{"compound": "NiAuBi3", "space_group": "P21/m", "method": "r²SCAN+rVV10", "incompressibility [GPa]": 59}